Computed values

Si3GeSn2 (space group I-4m2), +3% biaxial strain in the (001) plane
functional: DFT (PBEsol)
total energy per atom referenced to zero strain: 14.28 meV/atom
⟨σ_∥⟩ (tension positive): 2.979 GPa

HgPdAu6 (space group I4/mmm)
functional: DFT (PBEsol)
bulk elastic modulus: 166 GPa

RbKZrF6 (space group P312)
functional: DFT (r2SCAN)
electron band mass: 0.89 m₀

Cs2AgCl (space group R3m)
functional: DFT (PBEsol)
bulk elastic modulus: 10 GPa

GeHfO4 (space group Cmmm)
functional: DFT (PBEsol)
electron band mass: 0.34 m₀

CaYSb (space group P4/nmm)
functional: PET-OMat-S (machine-learned potential)
isotropic shear modulus μ (Hill approximation): 26.58 GPa
Hill-averaged Young's modulus: 66.35 GPa
stiffness matrix element C11: 72.11 GPa
stiffness matrix element C12: 25.79 GPa
stiffness matrix element C13: 27.40 GPa
stiffness matrix element C33: 92.82 GPa

SnCdS2 (space group C2)
functional: hybrid DFT (HSE06)
remark: doubtful: it includes the strain energy of another functional's geometry
E_f: -0.5 eV per atom

Ga7PBi6 (space group I-4m2)
functional: hybrid DFT (HSE06)
E_f: -0.1 eV per atom

Ti4TaCo3 (space group P4/mmm)
functional: DFT (r2SCAN)
density of electronic states g(E) within roughly 0.2 eV on either side of the Fermi level: 0.979 states/eV per atom

LiLaNCl (space group R3m)
functional: r2SCAN0
calculated energy band gap: 4.2 eV

Ti7Ge (space group Pm-3)
functional: PET-OMat-S (machine-learned potential)
remark: without LO-TO splitting
highest-frequency Γ mode without LO–TO splitting: 295 cm-1

B4PAs2Sb (space group Pmm2)
functional: GFN1-xTB (tight binding)
isotropic shear modulus μ (Hill approximation): 116.9 GPa
Hill-averaged Young's modulus: 278.2 GPa
VRH Poisson's ratio: 0.190
estimated Vickers hardness (empirical correlation): 17.65 GPa
longitudinal sound speed in the polycrystalline material: 7.582 km s⁻¹
v_t (polycrystal): 4.690 km s⁻¹